DFT results

Q: What does DFT-r2SCAN give for Ga2PSb [R3m]?
A: The lowest optical phonon at the zone centre (negative if imaginary) is 41.82 cm⁻¹.

Task: estimate the DFT-PBEsol result for Ca1 I4 Li2 [Cmmm, No. 65].
Answer: lowest optical phonon at the zone centre (negative if imaginary) 39.70 cm⁻¹, mean electronic relative permittivity 4.160 and long-wavelength refractive index (mean over directions) 2.040

Task: estimate the DFT-r2SCAN result for K1 S1 Se1 Y1 [R3m, No. 160].
Answer: lowest optical phonon at the zone centre (negative if imaginary) 105.1 cm⁻¹, mean lattice thermal conductivity at 300 K 4.386 W/(m K), lattice thermal conductivity across the c axis at 300 K 5.502 W/(m K), lattice thermal conductivity along the c axis at 300 K 2.153 W/(m K) and mean lattice thermal conductivity at 300 K with a single isotope of each element 4.462 W/(m K)

Q: What does rVV10 give for N2SeS2O2 [C2/c]?
A: The lowest optical phonon at the zone centre (negative if imaginary) is 40.36 cm⁻¹.

Task: estimate the DFT-HSE06 result for Au1 Ge1 Sb1 [P3m1, No. 156] (constrained to the AuGeAs lattice).
Answer: lowest optical phonon at the zone centre (negative if imaginary) 133.8 cm⁻¹

Q: What does HSE12 give for Co1 Mn1 [Pmma, No. 51]?
A: The lowest optical phonon at the zone centre (negative if imaginary) is 161.5 cm⁻¹.

Q: What does DFT-r2SCAN give for Ag2 K2 S4 Th1 [C2/m, No. 12] (uniaxial strain ∥ [100]: +1.6%, transverse dimensions constant)?
A: The lowest optical phonon at the zone centre (negative if imaginary) is 55.79 cm⁻¹.

Task: estimate the DFT-r2SCAN result for Cd1 Se2 Zn1 [Cm, No. 8] (under 1 GPa).
Answer: lowest optical phonon at the zone centre (negative if imaginary) 35.40 cm⁻¹, mean electronic relative permittivity 6.505 and long-wavelength refractive index (mean over directions) 2.550

Q: What does DFT-r2SCAN give for Mg3 O5 Zn2 [C2/m, No. 12] (ε<sub>biax</sub> = -1.5% in the (010) plane)?
A: The lowest optical phonon at the zone centre (negative if imaginary) is 144.3 cm⁻¹.

Task: estimate the DFT-PBEsol result for Al3 Co1 Cu1 Ni1 [Amm2, No. 38].
Answer: lowest optical phonon at the zone centre (negative if imaginary) 107.7 cm⁻¹

Q: What does DFT-HSE06 give for Ag2 Br4 Pb1 [C2/m, No. 12]?
A: The lowest optical phonon at the zone centre (negative if imaginary) is 22.10 cm⁻¹.

Q: What does DFT-r2SCAN give for Co2Fe3 [C2/m] (-1.2% biaxial strain in the (001) plane)?
A: The lowest optical phonon at the zone centre (negative if imaginary) is 176.6 cm⁻¹.

Task: estimate the AM05 result for Bi2 Cs2 Mg1 Sr1 [P-4m2, No. 115].
Answer: lowest optical phonon at the zone centre (negative if imaginary) 40.09 cm⁻¹

Task: estimate the DFT-PBEsol result for Cd1 Mg1 S1 Se1 [P-4m2, No. 115].
Answer: lowest optical phonon at the zone centre (negative if imaginary) 42.93 cm⁻¹

Q: What does DFT-PBEsol give for Cd2 Se1 Te2 Zn1 [Imm2, No. 44]?
A: The lowest optical phonon at the zone centre (negative if imaginary) is 33.36 cm⁻¹, the mean lattice thermal conductivity at 300 K is 3.677 W/(m K) and the mean lattice thermal conductivity at 300 K with a single isotope of each element is 3.733 W/(m K).

Q: What does DFT-HSE06 give for Pt1 Ta1 [P4/nmm, No. 129] (ε<sub>biax</sub> = -3% in the (100) plane)?
A: The lowest optical phonon at the zone centre (negative if imaginary) is 118.8 cm⁻¹.